Calculated properties

| Formula | Case | Method | Remark | Ligand uptake energy (negative = exothermic) [eV] |
|---|---|---|---|---|
| F-terminated m-ZrO$_{2}$($\bar{1}$11) (18.0 F nm⁻²) | reaction Zr* + PMe3(g) → Zr(PMe3)* at a top Zr atom (originally bonded to 6 F; already out on the surface, 6.4 Å from its lattice site), on a reconstructed surface, cell area 1.33 nm² | RPBE//r2SCAN+rVV10 | not checked against measurements; a state may be metastable; the surface has many rebuilt forms, and lower ones may exist; the surface is metastable, as it has a lower form | -0.29 |
| SnF$_{4}$ surface with (001) orientation | reaction Sn(CH3COO)* + F* + CH3COOH(g) → Sn(CH3COO)2* + HF(g) at a top Sn atom (originally bonded to 6 F), periodic surface cell, 1.65 nm² in area | ωB97M-V//r2SCAN+rVV10 | not checked against measurements | 0.00 |
| α-AlF3(01-12) at its fivefold site | reaction Al* + F* + CH3COOH(g) → Al(CH3COO)* + HF(g) at a top Al atom (originally bonded to 5 F), 1.92 nm² cell | r2SCAN+rVV10 | not checked against measurements | -1.27 |
| bixbyite-structure In$_{2}$O$_{3}$(111) fluorinated to 3.4 F per nm² | reaction In(NH2)* + F* + NH3(g) → In(NH2)2* + HF(g) at a top In atom (originally bonded to 3 O and 3 F), periodic surface cell, 1.78 nm² in area | RPBE//r2SCAN+rVV10 | not checked against measurements | 0.86 |